We ran r2SCAN on tetragonal Ti3Fe2Zn in P4/mmm and found that its minimum Ti–Fe interatomic distance is 2.55 angstrom and its minimum Ti–Zn interatomic distance is 2.72 angstrom.